r2SCAN+rVV10 gives Ba/Zr co-doped SrTiO₃ perovskite (2 Ba replacing Sr and 2 Zr replacing Ti per 8 f.u.) (one quasi-random cell, stress-free, space group Cc, pseudocubic axes a ≤ b ≤ c) (remark: not checked against measurements; the cell is polar, so this may be a frozen ferroelectric's response; omits the quantum motion that keeps real SrTiO3 non-polar; includes local shifts around the defects) a P_ion (formal charges) of 18.7 μC cm⁻².

LAK on r2SCAN geometries gives an O atom (bonded to 4 Ga; 3.01 Å from the defect) at interstitial H (charge +1; as a hydroxyl; nearest metals Ga at 2.5 Å, Ga at 2.5 Å, Ga at 2.6 Å, Ga at 2.8 Å and Ga at 2.8 Å) in glassy Ga₂O₃ (remark: such values missed their lab check; a learned potential made the glass; the sign means little, as η is near 1) a ¹⁷O quadrupolar coupling constant C_Q of 2.30 MHz.

r2SCAN+rVV10 gives the band of the antisymmetric As-H stretch of AsH2 bonded to Si (one mode per cell) at the reacting site after the step AsH3(g) → AsH2* + H* (at an adatom and the nearest rest atom (bare Si and bare Si)) on clean Si(111)-2×2 with adatoms (1.5 nm² cell) (remark: not checked against measurements; the product may have lower forms) an IIR per cell (E ⊥ surface) of 0.0 km/mol.

r2SCAN molecular dynamics predicts that the recoil ejection of GaCl from the surface of amorphous InGaZnO₄ slab, bare before 6.0 HCl per nm² were added (kick along the outward normal to the group GaCl as a whole with ligands that it shared with its neighbours, which has 4 Ga-O and 1 Cl-Zn bonds to the surface and whose Ga lies 3.52 Å below the highest atom, 1.16 nm² cell at 0 K, one trajectory after a recoil of 14.28 eV, the departing fragment being the kicked atoms with any ligands that hung on them, less any that have broken away) (remark: may be off, as the trajectory didn't conserve energy well; a learned potential made the glass) has a maximum restoring force on the departing fragment of 5.28 eV/Å and a fragment rise at F_max of 1.45 Å.